ThAu2Zn2 (space group I4/mmm), element: Au by PBEsol, harmonic → softest optical mode frequency at q = 0 in GGA-PBEsol (negative if unstable) 51 cm-1, PBEsol wavenumber of the highest mode at q = 0 with no LO-TO correction 172 cm-1, lowest phonon frequency at cell-doubling q-points (PBEsol, negative if imaginary) -11 cm-1, PBEsol minimum phonon frequency ω_min (negative if imaginary, otherwise set to 0) -17 cm-1, upper edge of the PBEsol phonon spectrum 190 cm-1
Na3Li2Ir3N3 (space group P-62m) by r2SCAN with spin-orbit coupling → r2SCAN mean spin splitting at EF 49 meV
strontium zinc arsenide SrZn2As2 (space group P-3m1) by hybrid DFT (HSE06) → theoretical smallest direct gap 1.11 eV, calculated density 5.40 g/cm³
cesium palladium bromide CsPdBr3 (space group Pm-3m) by HSE06+D3 → mean atomic volume 28 Å^3/atom
Na3Be2(N3)N2 (space group P21) by DFT (r2SCAN) → calculated density 2.00 g/cm³, atomisation energy per atom 3.91 eV/atom
FeRhIr4 (space group Pmmm) by DFT (r2SCAN) → RMS Fermi velocity vF,rms 4.52 10⁵ m/s
PtAg4AlO2 (space group P-3m1) by DFT (r2SCAN) → theoretical energy gap 0.0 eV
double perovskite Ba2MgMoO6, gap: G0W0, wavelength: 589, thickness: 500 by r2SCAN with independent particles and G0W0's gap, at long wavelengths → n(0) (IPA) 2.16, static birefringence Δn (IPA) 0.000
calcium thioaluminate (space group I-4) by r2SCAN+rVV10 → calculated density 2.35 g/cm³, ΔE vs. competing phases 54 meV atom⁻¹, atomisation energy per atom 4.73 eV/atom
SmH2Cl (space group R-3m) by DFT (r2SCAN) → calculated density 5.42 g/cm³, ΔE vs. competing phases 152 meV atom⁻¹
strontium bismuth tantalum oxide Sr2BiTaO6 (space group P21) by r2SCAN, averaged at 300 K → direction-averaged hole mass 5.68 m_e
hexagonal lanthanum bromide by DFT (r2SCAN) → net magnetic moment μ 0.0 μB per atom